Simulation summary

With r²SCAN, we obtain for the vacancy–O complex (Va_W–O_Se) in 2H-WSe₂ (2H structure with measured lattice constants, Cs-symmetric defect in charge state -3) a mean separation of the defect's oxygen atom from 2 neighbouring tungsten atoms of 1.950 angstrom and a net spin magnetic moment of 1 μB.